1. rutile (TiO2), Re-for-Ti substitution (Re_Ti), spin state with total moment 3 μB for defect charge 0 and 4 μB for defect charge -1: HSE (remark: the spin is unsure; depends on the cell's size; from an extrapolated curve; such values missed their lab check) relaxation energy (charge -1, from the geometry of charge 0) 0.76 eV, Huang Rhys factor (charge -1, from the geometry of charge 0) 16